Compound; Space group; System; Method; Result
Ni4Zn; I4/m; (1 1 0) slab, d_slab = 7.8 Å; r²SCAN; "near-Fermi-level density of states (DOS, window half-width ≈ 0.2 eV) 0.976 states/eV per atom; spin polarization near E_F -65.33 %; maximum site-projected spin moment 0.780 μB"
La4AgAl; P4/mmm; (1 1 0) slab, d_slab = 5.4 Å; HSE06; near-Fermi-level density of states (DOS, window half-width ≈ 0.2 eV) 0.791 states/eV per atom